DFT results

(110)-oriented Ti$_{2}$Rh surface in I4/mmm, no. 139, 8.6 Å thin film
functional: HISS
remark: doubtful: it includes the strain energy of another functional's geometry
surface energy γ: 2.48 J m-2

(10$\bar{1}$0)-oriented Pt$_{3}$GeBi$_{5}$ surface in P31m, no. 157, 17.1 Å thin film
functional: HSE06
remark: doubtful: it includes the strain energy of another functional's geometry
surface energy γ: 0.64 J m-2

(11$\bar{2}$0)-oriented SrAu$_{2}$Ga$_{2}$Sn surface in P$\bar{3}$m1, no. 164, 9.0 Å thin film
functional: r2SCAN+SOC
remark: doubtful: it includes the strain energy of another functional's geometry
surface energy γ: 0.65 J m-2

(100)-oriented CaPdPtGe$_{2}$ surface in P4/nmm, no. 129, 4.3 Å thin film
functional: r2SCAN
surface energy γ: 0.99 J m-2

(100)-oriented Y$_{4}$SiGeS$_{2}$ surface in I$\bar{4}$m2, no. 119, 8.5 Å thin film
functional: r2SCAN
surface energy γ: 0.81 J m-2

(100)-oriented CaZn$_{3}$Al surface in I4mm, no. 107, 4.2 Å thin film
functional: LDA
remark: doubtful: it includes the strain energy of another functional's geometry
surface energy γ: 1.05 J m-2

(100)-oriented Pd$_{4}$Au$_{4}$Ag surface in I4/mmm, no. 139, 16.9 Å thin film
functional: PBEsol
surface energy γ: 1.64 J m-2

(101)-oriented U$_{2}$SbN$_{2}$ surface in I4/mmm, no. 139, 7.3 Å thin film
functional: PET-OMat-S (machine-learned potential)
surface energy γ: 1.12 J m-2

(010)-oriented tantalum dioxide surface in P2$_{1}$/c, no. 14, 9.6 Å thin film
functional: PBEsol
surface energy γ: 1.25 J m-2

(11$\bar{2}$0)-oriented Zr$_{6}$AlO surface in R$\bar{3}$, no. 148, 8.4 Å thin film
functional: r2SCAN
surface energy γ: 2.03 J m-2

(110)-oriented Y$_{2}$ZnIn surface in P4/mmm, no. 123, 12.7 Å thin film
functional: HSE06
remark: doubtful: it includes the strain energy of another functional's geometry
surface energy γ: 1.11 J m-2

(101)-oriented CuSn$_{4}$ surface in P4/nbm, no. 125, 8.6 Å thin film
functional: r2SCAN
surface energy γ: 0.38 J m-2

USi in Pnma, (010) surface, 5.2 Å film
functional: PBEsol+SOC
surface energy γ: 1.55 J m-2

(100)-oriented Rh$_{3}$In surface in I4/mmm, no. 139, 5.9 Å thin film
functional: r2SCAN
surface energy γ: 2.00 J m-2

(010)-oriented KNa$_{2}$P surface in Pmmn, no. 59, 6.4 Å thin film
functional: HSE12
remark: doubtful: it includes the strain energy of another functional's geometry
surface energy γ: 0.31 J m-2

(110)-oriented Ca$_{4}$Mg surface in I4/m, no. 87, 13.6 Å thin film
functional: HSE06
remark: doubtful: it includes the strain energy of another functional's geometry
surface energy γ: 0.50 J m-2